Calculated properties

We ran r²SCAN on interstitial O in Nb4N3 (space group I4/mmm) (most stable site, O takes a site of N and pushes that atom out, O next to 6 Nb, host N displaced off the lattice sites) and found that its smallest ħω of the three localized O modes in a rigid host lattice is 42 meV, its O LVM energy (middle of 3 modes, fixed host) is 45 meV and its highest vibrational mode energy ħω of O (host atoms fixed) is 52 meV.

We ran r²SCAN on O_i diffusion in cubic zirconium nitride (space group Fm-3m) (highest saddle point for 3D diffusion, O coordinated by 4 Zr and 2 N, host N displaced from lattice sites) and found that its lower local-mode energy ħω_⊥ of oxygen transverse to the path (frozen host) is 69 meV and its higher vibrational energy ħω of O perpendicular to the migration path (host atoms fixed) is 88 meV.